Simulation summary

Crystal & Symmetry & Theory & Theoretical density [g/cm^3] & E_coh [eV atom⁻¹] \\
\hline
Br1 Cl1 Tl2 & #227 & r²SCAN+rVV10 & 6.40 & 2.92 \\